Calculated properties

compound; system; functional; remark; core-level Hf 4f7/2 binding-energy shift (relative to the substrate's own line) [eV]; initial-state part of the Hf 4f7/2 shift (relative to the substrate's own line) [eV]; final-state (screening) part of the Hf 4f7/2 shift (relative to the substrate's own line) [eV]
bare monoclinic-phase HfO₂ (1̄11) substrate; "surface Hf atom (bonded to 5 O, and to Cl of the adsorbate; 0.7 Å below the adsorbate-free surface's top heavy atom) beside the adsorbed product of the step SiCl3* → SiCl2* + Cl* (earlier: Si2Cl6 dissociates at its bond to SiCl3; SiCl3 = trichlorosilyl), coverage 0.76 per nm²"; r2SCAN ΔSCF on r2SCAN+rVV10 geometries; "its lab check passed, but had no case like this; the product may have lower forms; less sure for a transition metal in a compound"; -0.13; -0.24; 0.11